We ran r2SCAN on Sr3Ir2As4 in C2/m and found that its iridium electric field gradient (V$_{zz}$) is 7.60 ×10²¹ V/m², its quadrupole asymmetry parameter for iridium is 0.37, its unsigned quadrupole coupling constant (QCC) of Ir is 150 MHz and its max. NQR freq. (Ir) is 76.7 MHz. We ran r2SCAN on RhPtSn$_{2}$ in Pmc2$_{1}$ and found that its platinum electric field gradient (V$_{zz}$) is -10.5 ×10²¹ V/m² and its quadrupole asymmetry parameter for platinum is 0.65. We ran r2SCAN on ZrPd$_{6}$Pt in P4/mmm and found that its platinum electric field gradient (V$_{zz}$) is -3.95 ×10²¹ V/m² and its quadrupole asymmetry parameter for platinum is 0.00. When C$_{12}$H$_{8}$Hg$_{2}$I$_{4}$N$_{6}$ in P$\bar{1}$ is calculated with r2SCAN+rVV10, the mercury electric field gradient (V$_{zz}$) is -27.0 ×10²¹ V/m², the quadrupole asymmetry parameter for mercury is 0.71, the unsigned quadrupole coupling constant (QCC) of Hg is 253 MHz and the max. NQR freq. (Hg) is 137 MHz.